We ran DD-PBE0 on HSE06 geometries on vanadium on the Si site adjacent to a H interstitial in 4H-carborundum (4H polytype, charge -2, spin 1, on the quasi-cubic site of Si, about Cs symmetry, nucleus: Si with 4 C at 1.83 to 1.93 Å and 1 H at 1.87 Å, 2.94 Å from the atom with the most spin, mean of 2 alike) (remark: the isotropic part lacks core polarization) and found that its isotropic hyperfine constant a(²⁹Si) is -19.5 MHz and its axial spin-dipolar term b of the ²⁹Si A-tensor (A∥ = a_iso + 2b) is -0.78 MHz.